formula, method, remark, result
Fd-3m Si(110) on C2/m Zn2V2O7(021), r²SCAN+rVV10, -, work of separation 1.96 J/m²; shortest distance across 1.68 Å; interface dipole -0.80 eV
C2/c Bi2Se3O10(11-1) on P21/c ZrO2(110), r²SCAN+rVV10, -, work of separation 1.21 J/m²; shortest distance across 2.08 Å; interface dipole 0.58 eV
Pmc21 AlInN2(100) [wurtzite (11-20)] on Cmcm InVO4(011), r²SCAN+rVV10, -, work of separation 2.34 J/m²; shortest distance across 1.75 Å; interface dipole -1.16 eV
LaSn3 (110) deposited on IrP3 (110), r²SCAN+rVV10, this method failed a lab check: work of separation, work of separation 2.22 J/m²
LaGa2 (0001) deposited on Cr3C (010), r²SCAN+rVV10, -, work of separation 3.86 J/m²; shortest distance across 2.44 Å; contact potential -0.53 eV
LaRh (010) deposited on MgGeP2 (110), r²SCAN+rVV10, this method failed a lab check: work of separation, work of separation 1.63 J/m²
CuSe2 (010) deposited on ZnO (11-20), r²SCAN+rVV10, this method failed a lab check: work of separation, work of separation 0.54 J/m²
CuPd (110)/TeO2 (101) interface, r²SCAN+rVV10, this method failed its lab check, work of separation 1.06 J/m²; work of adhesion (at most twice the metal's surface energy) 1.06 J/m²; contact angle 117 degrees
I-42d AgInS2(110) on Cmcm DyCl3(010), r²SCAN+rVV10, -, work of separation 0.18 J/m²; shortest distance across 3.37 Å; interface dipole 0.23 eV
Bi(0001) on NbB(111) (CrB structure), r²SCAN+rVV10, -, work of separation 1.21 J/m²; work of adhesion (at most twice the metal's surface energy) 0.62 J/m²; contact angle 0 degrees; spacing 2.28 Å
Ta3N5 (001) deposited on Si2N2O (110), r²SCAN+rVV10, -, work of separation 2.61 J/m²; shortest distance across 1.70 Å; interface dipole -1.36 eV
InAs (110) deposited on hexagonal BN (0001), r²SCAN+rVV10, -, work of separation 0.23 J/m²; shortest distance across 3.45 Å; interface dipole 0.26 eV
SiC2N4 (110) deposited on HfSe2 (0001), r²SCAN+rVV10, -, work of separation 0.13 J/m²; shortest distance across 2.17 Å; interface dipole -1.11 eV
Ta (110)/Pd-terminated PdCoO2 (0001) interface, r²SCAN+rVV10, this method failed its lab check, work of separation 6.33 J/m²; work of adhesion (at most twice the metal's surface energy) 5.72 J/m²; contact angle 0 degrees
P21/c ZnAs2(100) on Pm-3m Sr3BiN(110), r²SCAN+rVV10, -, work of separation 0.94 J/m²; shortest distance across 1.86 Å; interface dipole 2.18 eV
Au(001) on B-ended HfB2(0001) (aluminium diboride structure), r²SCAN+rVV10, -, work of separation 2.95 J/m²; work of adhesion (at most twice the metal's surface energy) 2.79 J/m²; contact angle 0 degrees; spacing 2.10 Å
P63/mmc Ti3AlC2(0001) on Imma BaPbO3(110), r²SCAN+rVV10, this method failed a lab check: work of separation, work of separation 4.69 J/m²
Pt (111)/rutile-structured TiO2 (101) interface, r²SCAN+rVV10, this method failed a lab check: a work of adhesion's change between two substrates, work of separation 1.06 J/m²; work of adhesion (at most twice the metal's surface energy) 1.06 J/m²; contact angle 120 degrees
AgInS2 (110) deposited on AlAs (110), r²SCAN+rVV10, -, work of separation 1.60 J/m²; shortest distance across 2.27 Å; interface dipole 0.05 eV
WN (0001) deposited on monoclinic MoO2 (100), r²SCAN+rVV10, -, work of separation 3.29 J/m²; shortest distance across 1.95 Å; contact potential 0.98 eV
BaCu2Se2 (100) deposited on LiC (011), r²SCAN+rVV10, -, work of separation 1.17 J/m²; shortest distance across 1.87 Å; interface dipole 1.58 eV
CuGaO2 (01-12) deposited on cubic CdSe (110), r²SCAN+rVV10, -, work of separation 0.73 J/m²; shortest distance across 2.46 Å; interface dipole -0.38 eV
La2Hf2O7 (110) deposited on cubic CdSe (110), r²SCAN+rVV10, -, work of separation 0.47 J/m²; shortest distance across 2.15 Å; interface dipole -0.81 eV
Cmc21 K2S3(110) on P63/mmc MnTe(0001), r²SCAN+rVV10, -, work of separation 0.54 J/m²; shortest distance across 2.49 Å; interface dipole -2.30 eV
PdCu3 (110) deposited on KDyS2 (10-11), r²SCAN+rVV10, this method failed a lab check: work of separation, work of separation 1.06 J/m²
C2/c Al2Ge2O7(100) on P4/mmm Ca3BN3(110), r²SCAN+rVV10, -, work of separation 1.15 J/m²; shortest distance across 1.89 Å; interface dipole 3.83 eV
Ti (0001)/YVO4 (100) interface, r²SCAN+rVV10, this method failed its lab check, work of separation 2.65 J/m²; work of adhesion (at most twice the metal's surface energy) 2.65 J/m²; contact angle 84 degrees
Pd(001) on Mo2N(001) (anti-anatase structure), r²SCAN+rVV10, this method failed its lab check, work of separation 3.69 J/m²; work of adhesion (at most twice the metal's surface energy) 3.69 J/m²; contact angle 41 degrees
Ia-3 Ho2O3(110) on Ia-3 Gd2O3(110), r²SCAN+rVV10, -, work of separation 3.07 J/m²; shortest distance across 2.23 Å; interface dipole 0.38 eV
Sn (100)/B-terminated W2B (001) interface, r²SCAN+rVV10, -, work of separation 1.60 J/m²; work of adhesion (at most twice the metal's surface energy) 1.19 J/m²; contact angle 0 degrees; spacing 1.99 Å
BeP2 (110) deposited on Sr2NI (11-20), r²SCAN+rVV10, -, work of separation 1.28 J/m²; shortest distance across 1.70 Å; interface dipole 2.93 eV
PtSn2 (110) deposited on WTe2 (001), r²SCAN+rVV10, -, work of separation 0.37 J/m²; shortest distance across 3.57 Å; contact potential -0.14 eV